When Ni$_{2}$Nb$_{4}$N (Fd$\bar{3}$m, no. 227) is calculated with r2SCAN meta-GGA, the superconducting temperature at other mu star (0.10) is 0.31 K and the superconducting temperature at other mu star (0.16) is 0.00 K.

When Ga$_{3}$Pb$_{3}$Ge$_{2}$SbO$_{14}$ (P321, no. 150) is calculated with r2SCAN meta-GGA, the percent change of axes for 1 percent of volume (a) is 0.38 and the percent change of axes for 1 percent of volume (c) is 0.24.

We ran r2SCAN meta-GGA on CuInSiS4 (I-4) (at 300 K) and found that its cubic forces at classical thermal displacements percent of harmonic is 18, its four phonon percent of heat carrying phonons scattering is 16 and its tunnelling percent of conductivity is 1.

When Ru$_{6}$Nb$_{7}$B$_{8}$ (P6/m, no. 175) is calculated with r2SCAN meta-GGA, the superconducting temperature at other mu star (0.10) is 4.1 K and the superconducting temperature at other mu star (0.16) is 1.3 K.

We ran r2SCAN meta-GGA on Sr2O(CN2) (R-3m) and found that its rms displacement along one axis at 298 K (Sr) is 0.095 Å, its rms displacement along one axis at 298 K (C) is 0.094 Å, its rms displacement along one axis at 298 K (O) is 0.103 Å and its rms displacement along one axis at 298 K (N) is 0.110 Å.

When HfNH (F$\bar{4}$3m, no. 216) (at 300 K) is calculated with r2SCAN meta-GGA, the cubic forces at classical thermal displacements percent of harmonic is 17, the four phonon percent of heat carrying phonons scattering is 6 and the tunnelling percent of conductivity is 0.00.

When VNbMg$_{2}$O$_{6}$ (R3, no. 146) is calculated with r2SCAN+U and HSE06, the highest polar longitudinal frequency is 808 cm-1.

We ran r2SCAN meta-GGA on NbInF$_{6}$ (Fm$\bar{3}$m, no. 225) (remark: has imaginary modes) and found that its most imaginary phonon frequency is -31 cm-1, its highest phonon frequency is 671 cm-1 and its highest longitudinal phonon frequency at gamma is 671 cm-1.